DFT-PBEsol gives ordered Sc<sub>0.5</sub>In<sub>0.5</sub>N [No. 156] (-2.4% [0001] uniaxial strain) a reciprocal of the direction-averaged inverse hole effective mass of 0.425 m_0.

MGGAC gives NbAg<sub>3</sub>SeTe<sub>3</sub> [No. 160] a reciprocal of the direction-averaged inverse hole effective mass of 0.460 m_0.

GFN1-xTB (tight binding) gives hexagonal boron nitride ((0001)-plane biaxial strain: -1.5%) (remark: doubtful) a reciprocal of the direction-averaged inverse hole effective mass of 1.215 m_0.

DFT-r2SCAN predicts that In4SiO8 [C2/m] (remark: doubtful) has a reciprocal of the direction-averaged inverse hole effective mass of 6.912 m_0.

r²SCAN+D3(BJ) predicts that C18H12 [C2/c] (at 1.5 GPa) has a reciprocal of the direction-averaged inverse hole effective mass of 1.623 m_0.

rev-vdW-DF2 predicts that F [I4/m] (at 4 GPa) has a reciprocal of the direction-averaged inverse hole effective mass of 3.938 m_0.

mTASK gives Al<sub>2</sub>Ga<sub>4</sub>N<sub>5</sub>P [No. 8] (remark: doubtful) a reciprocal of the direction-averaged inverse hole effective mass of 0.436 m_0.

DFT-PBEsol predicts that PbMnTl<sub>4</sub>F<sub>12</sub> [No. 166] (6 GPa) has a reciprocal of the direction-averaged inverse hole effective mass of 1.648 m_0 and a largest local magnetic moment (spin contribution) of 2.628 μB.

DFT (LDA) predicts that TiSHCl [R3m] has a reciprocal of the direction-averaged inverse hole effective mass of 1.239 m_0.

DFT-r2SCAN predicts that scheelite-type LuVO4 [I41/a] (+0.8% uniaxial strain along [100]) (remark: doubtful) has a reciprocal of the direction-averaged inverse hole effective mass of 2.092 m_0.

rVV10 predicts that fluorobenzoic acid [No. 4] (remark: doubtful) has a reciprocal of the direction-averaged inverse hole effective mass of 3.631 m_0.

optPBE-vdW predicts that C<sub>6</sub>H<sub>6</sub>Te<sub>6</sub> [No. 14] (remark: doubtful) has a reciprocal of the direction-averaged inverse hole effective mass of 1.589 m_0.

DFT-r2SCAN gives ordered Si<sub>0.5</sub>Sn<sub>0.5</sub> [No. 82] a reciprocal of the direction-averaged inverse hole effective mass of 0.127 m_0.

r²SCAN+D3(BJ) gives C6H9BrN2Se2 [C2/c] (on the lattice of C6H9BrN2S2) (remark: doubtful: the cell isn't fully relaxed) a reciprocal of the direction-averaged inverse hole effective mass of 2.579 m_0.

rVV10 predicts that C4H12Br6O4Ta2 [P-1] (remark: doubtful) has a reciprocal of the direction-averaged inverse hole effective mass of 4.721 m_0.

r²SCAN+D4 gives C9H6AuClN3PS3 [P-1] a reciprocal of the direction-averaged inverse hole effective mass of 2.040 m_0.